[r2SCAN ΔSCF on HSE06 geometries] SiO2 on Si3N4, N atom (bonded to 3 Si at 1.70 to 1.76 Å; 2.9 Å from the defect's centre; 6.2 Å into the amorphous Si3N4 from the other interface) at an N vacancy (charge 0; spin moment 1 μB; 6.2 Å into the amorphous Si3N4 from the interface) in a stack (remark: atoms' shifts narrowly missed their lab check; one small model of the interface; the mean of any spin-split line): N 1s binding energy shift with respect to the same atom without the defect = -0.34 eV
[HSE06 ΔSCF on r2SCAN geometries] monoclinic gallium(III) oxide, Ge atom occupying a Ga lattice site next to a Mg atom occupying a Ga lattice site, charge 0, on the Ga site with 4 O at 1.84 to 1.87 Å and the Ga site with 6 O at 1.94 to 2.07 Å, atom: Ge with 4 O at 1.74 to 1.79 Å, part of the defect (remark: such values missed their lab check): Ge 2p XPS chemical shift vs. Ge on the Ga site (q = +1) = -0.44 eV